| crystal | case | method | remark | isotropic ¹¹⁹Sn hyperfine coupling constant A_iso [MHz] | axial component b of the tin-119 hyperfine tensor (A∥ = A_iso + 2b) [MHz] |
|---|---|---|---|---|---|
| rutile SnO2 | Co at the Sn position, charge +1, spin 1, about C2v symmetry, nucleus: Sn with 6 O at 2.04 to 2.13 Å, 3.58 Å from the atom with the most spin, mean of 2 alike | PBEsol on HSE06 geometries | the ground state is unsure; another electronic state than HSE06's; not a gapped ground state in this method; the isotropic part lacks core polarization | 24.0 | -0.36 |